Computed values

According to r²SCAN, an O atom (bonded to 3 In and 1 Ga; 2.73 Å from the defect) at an O vacancy with one H 2.0 Å away (charge -1; as H on metal; the missing O was bonded to 3 In; the metals nearest to the vacant site are In at 1.7 Å, In at 1.7 Å, In at 2.2 Å, Ga at 3.6 Å and Ga at 3.6 Å) in amorphous InGaZnO_x (In/Ga/Zn molar ratio 3/1/2) (remark: such values missed their lab check; a learned potential made the glass; metals trap two of the electrons, and in HSE06 such forms are almost never as stable as charge +1) has a quadrupole coupling C_Q of ¹⁷O of -2.94 MHz and a field-gradient asymmetry η of 0.33.

At the r²SCAN level, an In atom (with a share of the trapped electrons; neighbours O at 2.05, 2.16, 2.40 and 2.50 Å; nearest metal In at 2.78 Å; 4.28 Å from the defect) at interstitial H (charge -1; as a hydroxyl; nearest metals Ga at 2.4 Å, Ga at 2.6 Å, In at 2.6 Å, Ga at 2.7 Å and In at 3.0 Å) in non-crystalline In-Ga oxide of metal composition In:Ga = 1:2 (remark: not checked against measurements; a learned potential made the glass; metals trap two of the electrons, and in HSE06 such forms are almost never as stable as charge +1; without the cell's charged background, about 0.2 eV higher per unit of positive charge; with the core hole its sign may differ) shows an initial-state In 1s binding-energy shift (relative to its element's mean in the defect-free film) of -0.06 eV and an initial-state In 1s binding-energy shift (relative to the same atom without the defect) of -0.46 eV.

According to harmonic transition-state theory on RPBE//rev-vdW-DF2, the reaction RuO4* → RuO3* + O* on Ru(0001) precovered with 5.9 CO per nm² (1.02 nm² cell) (remark: may be too fast, as any rise to the separated fragments isn't counted) has a log10 of the reaction probability per collision from the gas (300 °C, if the layer doesn't block it) of 0.0.

At the r2SCAN on HSE06 geometries level, a pair made of Al at the La position and Zr at the La position in hexagonal lanthanum(III) oxide [No. 164] (charge 0, spin 1/2, about Cs symmetry, nucleus: Zr with 5 O at 2.05 to 2.34 Å and 1 Al at 3.12 Å, part of the defect and with the most spin) (remark: this charge is never the stable one) shows a net spin on the atom (in its Voronoi cell) of 0.443 electrons.

At the r2SCAN+rVV10 level, perovskite BaTiO3 with 1 Bi and 1 Li both substituting for Ba per 8 formula units (lowest arrangement found, stress-free, space group P4mm) (remark: not checked against measurements) shows a share of O in the valence band edge of 0.99 and a share of Ti in the conduction band edge of 0.97.

According to RPBE ΔSCF on r2SCAN+rVV10 geometries, a C atom (bonded to 3 H and C; one of 4 alike) of intact adsorbed Hf(NEtMe)4 on bare TiN(100) surface (coverage 0.56 per nm²) (remark: its lab check passed, but had no case like this; the hole is probably overscreened in this small cell; a charge-transfer final state, so the main line may lie higher) has a core-level C 1s binding energy (from the Fermi level, calibrated to one measured line) of 286.19 eV.

According to r²SCAN, Co diffusion along the coincidence interface of Cu(001) with TiN(001) (matched at 13:9 surface cells, rotated by 33.7°, TiN strained by 1.5% and 1.5%) (remark: this method missed its lab check; an idealized interface; may depend on the cell's width) has an energy of the Co interstitial or interstitialcy above the most stable state of Co there of 0.44 eV.

At the r2SCAN+rVV10//rev-vdW-DF2 level, the elementary step Si2H6* → 2 SiH3* on a NiSi(111) slab exposing both Ni and Si and precovered with 8.6 CO/nm² (1.16 nm² cell) (remark: the same calculation in rev-vdW-DF2 missed its lab check on clean surfaces' barriers; the saddle has no imaginary mode on a rigid slab; the surface itself rearranges; the layer rearranges into a higher form than its reference, and a lower one may exist; DFT didn't follow the whole path) shows an energy of the transition state relative to the gas-phase reactant of 1.48 eV.

At the rev-vdW-DF2//r2SCAN+rVV10 level, the reaction CH3* + H* → CH4(g) (recombinative desorption) at two bonded surface atoms (C-CH3 and C-H) on diamond (110) (H-terminated apart from the reacting site) (1.07 nm² cell) (remark: not checked against measurements) shows a reaction energy (to the separated products) of 1.86 eV, a reaction energy (to the adsorbed products, before desorption) of 1.72 eV and a desorption energy of the gaseous product of 0.14 eV.

According to PBEsol on HSE06 geometries, Pd at the Ti position in rutile titania (charge -1, spin 1/2, about D2h symmetry, nucleus: Ti with 6 O at 1.88 to 2.01 Å, 2.91 Å from the atom with the most spin, mean of 2 alike) (remark: not checked against measurements) has a quadrupole coupling eQVzz/h of ⁴⁷Ti of 19.8 MHz.

At the HSE level, Ir on Ga's site in zinc-blende GaP [F-43m] (in its lowest form at each charge) (remark: the spin is unsure; not checked against measurements) shows a change in formation energy at a hydrostatic volume change of -1.5% (charge 0) of -45 meV, a change in formation energy at a hydrostatic volume change of +1.5% (charge 0) of 44 meV, a change in formation energy at -2% biaxial strain in the (001) plane in the most favourable orientation (charge 0) of -224 meV, a change in formation energy at +2% biaxial strain in the (001) plane in the most favourable orientation (charge 0) of -90 meV, a change in formation energy at -1% strain under uniaxial stress along [110] in the most favourable orientation (charge 0) of -47 meV and a change in formation energy at +1% strain under uniaxial stress along [110] in the most favourable orientation (charge 0) of -89 meV.

According to r2SCAN+rVV10//rev-vdW-DF2, the reaction tmm* → CH2CCH2* + CH2* on Al-terminated NiAl(100) (tmm: trimethylenemethane) (remark: the same calculation in rev-vdW-DF2 missed its lab check) has an activation barrier from the adsorbed reactant of 2.20 eV.

According to r2SCAN+rVV10 on rev-vdW-DF2 geometries, an ordered monolayer of the phosphonic acid C18H39O3P (R-PO(OH)2 → RPO3H* + H*, R = octadecyl, H* on a surface anion) on bare tetragonal SrTiO3(001), SrO-ended (4.95 molecules per nm², 3 per cell) (remark: not checked against measurements) has a reaction energy per molecule (from the uncoated surface and the gas, negative if favourable) of -4.43 eV.

At the LAK on r2SCAN geometries level, an O atom (bonded to 2 Ga and 1 Zn at 1.81 to 2.02 Å) in non-crystalline Ga-Zn oxide of metal composition Ga:Zn = 2:1 (defect-free, quenched sample 3) (remark: such values missed their lab check; a learned potential made the glass) shows a quadrupole coupling C_Q of ¹⁷O of 4.71 MHz.

At the harmonic transition-state theory on r2SCAN+rVV10//rev-vdW-DF2 level, Mo(C6H6)2(a) → Mo(C6H6)(a) + C6H6(a) on the molybdenum (111) surface (remark: the same calculation in rev-vdW-DF2 missed its lab check on barriers; the path may rise further; only an estimate, as no saddle converged) shows a log10 of the forward rate constant in s⁻¹ (200 °C) of -3.0, a log10 of the forward rate constant in s⁻¹ (300 °C) of -0.2, a log10 of the forward rate constant in s⁻¹ (400 °C) of 1.8, a log10 of the backward rate constant in s⁻¹ (300 °C, per site at unit coverages) of -39.8 and a log10 of the reaction probability per collision from the gas (300 °C) of -1.3.

According to LAK on r2SCAN geometries, an O atom (bonded to 1 Ga and 3 Zn; 3.54 Å from the defect) at interstitial H (charge +1; as a hydroxyl; nearest metals Zn at 2.4 Å, Zn at 2.6 Å, Zn at 3.1 Å, Ga at 3.1 Å and Zn at 3.1 Å) in non-crystalline Ga-Zn oxide of metal composition Ga:Zn = 1:5 (remark: such values missed their lab check; a learned potential made the glass) has a quadrupole coupling C_Q of ¹⁷O of 1.83 MHz.